r²SCAN predicts that Sr4SbBr5 (#12) has a m_e* of 0.47 m0.

HSE gives CoKS2 (#160) a m_e* of 0.52 m0.

r2SCAN+D3(BJ) gives scandium tantalate (ScTaO4) (#109) a m_e* of 0.94 m0.

GGA-PBEsol gives RuYNaH6 (#216) a m_e* of 0.62 m0.

vdW-DF2 gives ordered Sr0.5Ca0.5O (#166) a m_e* of 0.57 m0.

r²SCAN gives GaSeS (Pmna) a m_e* of 0.58 m0.

HSE gives K2RbAgOI2 (#107) a m_e* of 0.38 m0.

TASK predicts that RbCs2As (Fm-3m) has a m_e* of 0.50 m0.

r²SCAN predicts that MgB2Se2S2 (#8) has a m_e* of 0.55 m0.

r2SCAN+D3(BJ) predicts that ordered InSbTe0.5S1.5Se (#6) has a m_e* of 0.23 m0.

GGA-PBEsol predicts that Na2AgTlBr5Cl (P1) (remark: doubtful: the gap is so narrow that the bands may be inverted) has a m_e* of 0.41 m0.

r²SCAN predicts that AlGa2B2As5 (#160) has a m_e* of 0.22 m0.

DFT-LDA predicts that K5H4Br (#71) has a m_e* of 0.59 m0.

GGA-PBEsol gives Hg3PI3 (#6) a m_e* of 0.10 m0.

GGA-PBEsol gives gallium tantalate (GaTaO4) (#216) a m_e* of 0.79 m0.

HISS+SOC predicts that BiNiLa (#216) has a m_e* of 0.42 m0.